[r2SCAN+rVV10] monoclinic P21/c ZrO2 doped with 18.8% Sn on the cation sites, zero pressure, one Zr26Sn6O64 SQS (remark: not checked against measurements): mean high-frequency relative permittivity = 4.77
[DFT-LDA] polar orthorhombic (Pca21) Hf0.5Zr0.5O2 with Si on 3.12% of the cation sites, stress-free, one quasi-random Zr16Hf15SiO64 cell (remark: not checked against measurements): mean high-frequency relative permittivity = 5.30
[HSE] P21/c-phase Hf0.5Zr0.5O2 with 3.12% of cation sites La, 3.12% of cation sites Sc and 1.56% of O sites vacant to compensate charge, zero pressure, one Hf15Zr15LaScO63 SQS (remark: not checked against measurements): mean high-frequency relative permittivity = 4.36
[r²SCAN] polar orthorhombic (Pca21) HfO2 with Gd on 12.5% of the cation sites and compensating vacancies on 3.12% of the O sites, stress-free, one quasi-random Hf28Gd4O62 cell (remark: not checked against measurements): mean high-frequency relative permittivity = 4.59